## Ba5(BO3)3F (Pnma)
DFT (r2SCAN) results
electron effective mass m*: 0.62 m0

## IrZn₂ (No. 123)
DFT (r2SCAN) results
average volume per atom: 16.7 Å³ per atom

## Li2MnGeCl6 (R3)
r2SCAN+U results
nearest-neighbour bond length d(Li–Cl): 2.49 Å
nearest-neighbour bond length d(Mn–Cl): 2.52 Å
nearest-neighbour bond length d(Ge–Cl): 2.64 Å

## ScB₉N (No. 166)
hybrid DFT (HSE06) results
calculated E_g: 0.00 eV

## ScMo5 (Cmmm)
DFT (r2SCAN) results
ρλ figure of merit along the worst transport axis: 13.3 ×10⁻¹⁶ Ω m²

## NaYGeCl₆ (No. 163)
r2SCAN+rVV10 results
average volume per atom: 26.4 Å³ per atom

## GdFeCl (No. 164)
r2SCAN+rVV10 results
net spin moment: 1.97 μB per atom

## BaCrOsO₆ (No. 149)
r2SCAN shifted to the HSE06 gap results
n_⊥c (λ = 589 nm): 0.83
refractive index n in the crystallographic c direction at λ = 589 nm: 2.57